Q: What does PBEsol ΔSCF on r2SCAN+rVV10 geometries give for a surface Zr atom (bonded to 6 O, and to N of the adsorbate; 0.8 Å below the adsorbate-free surface's top heavy atom) beside intact adsorbed SiMe3(NHSiMe3) on clean (1̄11)-oriented monoclinic ZrO₂ surface (coverage 0.75 per nm²) (remark: its lab check passed, but had no case like this; at best metastable, as a reacted form is lower; less sure for a transition metal in a compound)?
A: The Zr 3d5/2 binding energy shift relative to the substrate peak is -0.10 eV.

Task: estimate the HSE06-D3(BJ)//r2SCAN+rVV10 result for the reaction SiH2(g) → SiH2* (addition to dangling bonds; the Si atom bridges the two sites) at neighbouring atoms of two dimers in one row (bare Si and bare Si) on clean Si(001)-(2×1) (2.36 nm² cell) (remark: not checked against measurements; a structure isn't fully relaxed; one of the step's bonds has already formed).
Answer: binding energy before reaction (negative if bound) -3.66 eV

Task: estimate the r2SCAN ΔSCF on r2SCAN+rVV10 geometries result for an O atom (bonded to H and C, and to Hf of the surface) of intact adsorbed HCOOH on clean (1̄11)-oriented monoclinic HfO₂ surface (coverage 0.76 per nm²) (remark: not checked against measurements; at best metastable, as a reacted form is lower).
Answer: O 1s core-level shift (CLS) from the O with H and C as bonded neighbors in an isolated HCOOH molecule -2.52 eV, initial-state part of the O 1s shift (relative to O bonded to H and C in gaseous HCOOH) -0.31 eV and final-state (screening) part of the O 1s shift (relative to O bonded to H and C in gaseous HCOOH) -2.21 eV

Task: estimate the PBE0-D3(BJ)//ωB97X-D3(BJ) result for the gas-phase electron-impact dissociative ionization SbBr + e⁻ → Sb⁺ + Br + 2e⁻ (remark: not checked against measurements; an atom's spin-orbit lowering may be too small).
Answer: thermochemical threshold E_th(0 K) 11.45 eV

Task: estimate the r2SCAN meta-GGA result for Al_Ru at the unstable stacking fault (USF) of the [001](110) slip system in RuAl (Pm3̄m) (remark: this method probably overstates the magnetism).
Answer: magnetic moment of Al at the site nearest the fault plane 0.00 μB and m_Al away from the fault (bulk-like site) 0.00 μB

Q: What does RPBE ΔSCF on r2SCAN+rVV10 geometries give for a surface Si atom (bonded to 3 Co and 2 Si, and to Cl of the adsorbate; level with the adsorbate-free surface's top heavy atom) beside reacted GeCl4 (split into Cl3Ge (on Co and Si) and Cl (on Co and Si)) on CoSi₂(111) without adsorbates, its outer trilayer consisting of one Co plane between two Si planes (coverage 0.91 per nm²) (remark: its lab check passed, but had no case like this; other products may be lower)?
A: The Si 2p3/2 core-level binding energy (CLBE, Fermi-level reference, aligned to one measured peak) is 99.81 eV and the Si 2p3/2 binding energy shift relative to the substrate peak is 0.32 eV.

Q: What does r2SCAN meta-GGA give for an added fluorine atom in amorphous Ti₄₂Si₈N₅₀ (in one cell, at the highest saddle of the easiest endless path, with nearby atoms Ti 2.01, Ti 2.03, Ti 2.07, N 2.30, Ti 2.49 Å away) (remark: a learned potential made the glass)?
A: The imaginary vibrational frequency of F in the fixed host (lowest of three modes) is 28 cm⁻¹, the frequency of the second-lowest of the three fluorine vibrational modes with the host held fixed is 411 cm⁻¹ and the wavenumber of the highest of three localised fluorine modes in a rigid host is 544 cm⁻¹.

Task: estimate the RPBE//rev-vdW-DF2 result for surface-bound CH₂C on silicon-terminated C54-TiSi₂(111) (remark: the same calculation in rev-vdW-DF2 missed its lab check).
Answer: ΔE_form (ref. CH₄(g) and H₂(g)) 3.02 eV

Task: estimate the r2SCAN meta-GGA result for an extra Ge atom in organosilicate glass (SiCOH) with two methyl groups to three Si (charge +1, mean over cells' lowest sites) (remark: the glass is a bond-switching model).
Answer: QTAIM charge of Ge 0.78 e and total spin moment M_tot 1 μB

Q: What does harmonic transition-state theory on optB88-vdW//rev-vdW-DF2 give for CH₃C(C)NH(a) → CH₃CNH(a) + C(a) on the rhodium (111) surface (remark: the same calculation in rev-vdW-DF2 missed its lab check on barriers)?
A: The log10 k_f(200 °C) in s⁻¹ is 4.6, the log10 k_f(300 °C) in s⁻¹ is 6.0, the log10 k_f(400 °C) in s⁻¹ is 7.0 and the 300 °C reverse rate constant per site at unit coverages, log10(k/s⁻¹) is 6.3.

Q: What does a mean-field microkinetic model on rev-vdW-DF2 (worse than guessing on published processes) give for Mo growth on the Mo(110) surface by thermal ALD with HMoCp(CO)3/NH₃/H₂ cycles (doses: 10 Pa for 2 s then 100 Pa for 10 s then 100 Pa for 10 s, with 5 s purges) (remark: this model missed its lab check; the model has no sink for the precursor's carbon, so any that stays limits growth; no growth of Mo, with solid MoC favoured; that may be false, as this functional puts deposition too far uphill)?
A: The net number of Mo atoms deposited per unit area per cycle at 200 °C is 0.00 atoms/nm² and the net number of Mo atoms deposited per unit area per cycle at 300 °C is 0.013 atoms/nm².

Task: estimate the BEEF-vdW on rev-vdW-DF2 geometries result for an ordered monolayer of the phosphonic acid C4H11O3P (R-PO(OH)2 → RPO3H* + ½ H2, R = butyl) on clean cobalt (0001) surface (remark: this kind of calculation missed its lab check).
Answer: energetically most favorable coverage on a per-molecule basis (out of 3.17, 3.81 and 4.76) 4.76 molecules/nm²

Q: What does HSE06 hybrid DFT give for interstitial Ru in wurtzite GaN (P63mc) (net spin 0 μB at charge +2 and 1 μB at charge +1) (remark: one charge is never the lowest (negative U))?
A: The configuration coordinate displacement ΔQ for the +2/+1 transition is 2.63 amu^½ Å and the maximum atomic displacement between charge states +2 and +1 is 0.20 Å.

Q: What does r2SCAN-D4//ωB97X-D3(BJ) give for the gas-phase ion-pair dissociation e⁻ + SbOCl₂ → SbCl₂⁺ + O⁻ + e⁻ (remark: not checked against measurements)?
A: The thermochemical threshold E_th(0 K) is 9.98 eV.

Q: What does B3LYP-D4/C-PCM give for the transition state in the aqueous cleavage of the In-N bond of InCl2(H2O)-NH2 (a cluster model of InN) by OH⁻ (3 further explicit waters, etchant at 1 mol/L, hydrolysis; at this point: In-N breaks)?
A: The In–N distance to the leaving group is 3.141 Å and the magnitude of the unstable-mode frequency is 120 cm⁻¹.

Q: What does r2SCAN+rVV10 give for a 3-layer stack of InSe in AbbA BccB AbbA stacking (sites lettered from the bottom, anions in capitals, doped by two symmetric gates, carriers at 300 K, atoms held fixed) (remark: not checked against measurements)?
A: The fraction of the added charge held by layer 1 from the bottom with the stack doped to 0.3×10¹³ holes per cm² is 0.26, the fraction of the added charge held by layer 2 from the bottom with the stack doped to 0.3×10¹³ holes per cm² is 0.48, the fraction of the added charge held by layer 3 from the bottom with the stack doped to 0.3×10¹³ holes per cm² is 0.26, the carrier fraction in layer 1 (counted from the bottom) at 0.3×10¹³ cm⁻² electron doping is 0.30, the carrier fraction in layer 2 (counted from the bottom) at 0.3×10¹³ cm⁻² electron doping is 0.41 and the carrier fraction in layer 3 (counted from the bottom) at 0.3×10¹³ cm⁻² electron doping is 0.30.

Task: estimate the DFT (PBEsol) result for the band of the rock of CH3 bonded to O (mixed with the bend of NH bonded to two Si; 7 modes per cell) at the reacting site after the step N-H* + Hf(OMe)4 → N-Hf(OMe)3* + MeOH on (0001)-oriented β-Si₃N₄ with 6.0 NH₂ and 6.0 NH surface species per nm² (1.5 nm² cell) (remark: not checked against measurements; the product may have lower forms).
Answer: absolute IR intensity A per cell (E-field perpendicular to the surface) 190 km/mol

Q: What does RPBE//rev-vdW-DF2 give for the reaction CH3C(C)CHC(CH3)CH2O* → CH3C(C)CHC(CH3)CHO* + H* on Ru(10-11) (remark: not checked against measurements)?
A: The surface reaction energy ΔE, each adsorbate in its own cell is -0.70 eV.

Task: estimate the TASK on r2SCAN geometries result for F-43m SiGe with [Bi_Ge] = 1.5×10²¹ cm⁻³ (6.25% of Ge sites) (ordered alloy, periodic array of neutral dopants, at the undoped r2SCAN lattice, no spin-orbit coupling) (remark: not checked against measurements; the Fermi level is uncertain; the sampled k-points may miss some valleys).
Answer: Fermi energy measured from the bottom of the conduction band 0.391 eV

Q: What does r2SCAN+rVV10 give for the etch step (*O)3Si(OH) + HF(g) + HF(g) → (*O)2SiF(OH) + *OH + HF(g) (HF breaking the Si-O back bond, with a second HF as the proton's relay) on amorphous SiO₂ with 1.4 × 10¹⁴ free OH groups/cm² (at the Si that starts bonded to O at 1.62, O at 1.63, O at 1.65 and O at 1.66 Å, whose 1.66 Å bond breaks, 1.45 nm² cell) (remark: not checked against measurements; a lower adsorbed state, with the proton already passed, may exist; one patch of a glass that a learned potential made; one site of one small amorphous model; the surface is metastable, as it has a lower form)?
A: The co-adsorption energy of the two reactant molecules (negative if bound) is -1.38 eV.

Task: estimate the r2SCAN meta-GGA result for a substitutional silver impurity at the magnesium site in B1 MgO (in its lowest form at each charge) (remark: not checked against measurements).
Answer: relaxation volume in charge state 0 8.0 Å^3

Q: What does a collision-limit estimate on ωB97M(2)//PBE0-D3(BJ) give for the gas-phase reaction GeH3(OtBu) → GeH3 + OtBu (remark: not checked against measurements)?
A: The upper-limit estimate of log10(k_∞ / s⁻¹) at T = 200 °C is -22.4, the upper-limit estimate of log10(k_∞ / s⁻¹) at T = 300 °C is -15.3 and the upper-limit estimate of log10(k_∞ / s⁻¹) at T = 400 °C is -10.3.

Q: What does HISS + transition-state theory with r2SCAN prefactors give for V_O in amorphous In-Ga-Zn-O (In:Ga:Zn = 1:3:6 at. ratio) (154-atom sample no. 6) (remark: a learned potential made the glass; not checked against measurements; corrected for the glass's own relaxation)?
A: The activation energy for defect diffusion (charge +2, 100–400 °C) is 1.36 eV and the lg(D_0 / cm² s⁻¹), charge state +2, Arrhenius fit over 100–400 °C is -3.5.

Task: estimate the LAK on r2SCAN geometries result for 3C-SiC (space group F-43m) with 0.926% of the Si atoms replaced by Sb (4.5×10²⁰ cm⁻³) (periodic array of neutral dopants, at the undoped r2SCAN lattice, no spin-orbit coupling) (remark: not checked against measurements).
Answer: E_V(doped) − E_V(undoped) with the host cores aligned -0.018 eV, band-unfolding weight of the VBM state 99 %, atom-projected weight of Sb at the valence band edge E_V 0.3 %, dopant-induced CB edge shift (host-core reference) -0.045 eV, spectral weight retained by the conduction band edge 100 % and Sb character of the CBM 3.1 %